Crystal	System	Functional	Remark	Molecular adsorption energy (negative if bound) [eV]
amorphous SiO2 surface with an OH density of 4.1 nm⁻²	isopropoxodimethylaluminium adsorbed on a full inhibitor layer of acetic acid (bound by AcOH + OH* → C2H3O2* + H2O; 3.4 per nm²), supercell area of 1.45 nm²	ωB97M-V//r²SCAN+rVV10	not checked against measurements; one patch of a glass that a learned potential made; the slab has a lower form	-1.46